Calculations on SnAs2Po4 (space group R-3m) with r²SCAN+rVV10 yield a reflectance at 450 nm of 87 %, a reflectance at 550 nm of 87 %, a reflectance at 633 nm of 86 % and a reflectance at 650 nm of 86 %.